According to r2SCAN, HfSrP<sub>2</sub> in R-3m, no. 166 has a shear modulus G of 57.4 GPa, an E of 140 GPa, a Poisson coefficient of 0.22, a density of 5.99 g/cm3, a bulk modulus of 82.9 GPa and an A^U of 0.63.